[DFT-PBEsol] orthorhombic AuAgHg2 in Pmm2, -2.25% (001) biaxial strain, out-of-plane dimension fixed (remark: doubtful): strain energy per atom = 15.34 meV per atom
[DFT-PBE] tetragonal Ta2Nb2CuAgAl10 in I4/mmm, +1% equibiaxial strain in (001): strain energy per atom = 2.301 meV per atom, mean biaxial stress (tension positive) = 2.453 GPa
[MACE-MPA-0 (machine-learned potential)] rhombohedral Sc2GaAlO6 in R3, -1.5% equibiaxial strain in (0001): strain energy per atom = 6.070 meV per atom, mean biaxial stress (tension positive) = -6.147 GPa
[SevenNet-0+D3(BJ) (machine-learned potential)] ferruccite (sodium fluoroborate), -0.5% equibiaxial strain in (100): strain energy per atom = 0.137 meV per atom, mean biaxial stress (tension positive) = -0.375 GPa